Computed values

At the r²SCAN level, Cs₂NaCdF₆ in Fm3̄m (+2.4% (001) biaxial strain) shows a theoretical density of 4.681 g/cm³, a mean NN distance of 2.365 Å, a shortest Cs–X distance (X in the first shell) of 3.167 Å, a longest Cs bond length in the first coordination shell of 3.229 Å and an out-of-plane strain normal to (001) of -1.685 %.
At the GGA-PBEsol level, AlCoMoNi in Pmmm shows a theoretical density of 8.052 g/cm³, a mean NN distance of 2.527 Å, a unit cell dimension a of 3.543 Å, a b of 3.603 Å, a lattice parameter c of 3.886 Å and a mean bond length between the Mo site and its 12 nearest neighbours of 2.602 Å.
At the r²SCAN level, TaCuGe in P6₃/mmc shows a theoretical density of 12.01 g/cm³, a mean NN distance of 2.550 Å, a unit cell dimension a of 4.186 Å, a lattice parameter c of 5.779 Å and a mean bond length between the Ta site and its 12 nearest neighbours of 2.816 Å.
At the r²SCAN level, NbHfAl in Imma shows a theoretical density of 8.740 g/cm³, a mean NN distance of 2.838 Å, a unit cell dimension a of 5.343 Å, a lattice parameter c of 7.829 Å and a mean bond length between the Hf site and its 6 nearest neighbours of 2.723 Å.
At the r²SCAN level, GeSi₅C₆ in P3m1 shows a theoretical density of 3.726 g/cm³, a mean NN distance of 1.892 Å, a unit cell dimension a of 3.103 Å, a lattice parameter c of 15.24 Å and a mean bond length between the Ge site and its 4 nearest neighbours of 1.941 Å.
According to GGA-PBEsol, ordered MnCd₀.₅Zn₀.₅O₂ in I4̄2m (remark: not the ground state) has a theoretical density of 5.488 g/cm³, a mean NN distance of 2.016 Å, a unit cell dimension a of 4.779 Å, a lattice parameter c of 9.320 Å and a mean bond length between the Mn site and its 4 nearest neighbours of 2.025 Å.
At the HSE06 level, CsTlTiCl₅Br in Imm2 shows a theoretical density of 3.750 g/cm³, a mean NN distance of 2.612 Å, a unit cell dimension a of 7.169 Å, a b of 7.526 Å, a lattice parameter c of 10.54 Å and a mean bond length between the Ti site and its 6 nearest neighbours of 2.371 Å.
At the HSE06 level, YSc₃Ga₂N₆ in P2/m shows a theoretical density of 5.473 g/cm³, a mean NN distance of 2.207 Å, a unit cell dimension a of 5.538 Å, a b of 3.171 Å, a lattice parameter c of 7.727 Å and a β (conventional cell) of 90.44 deg.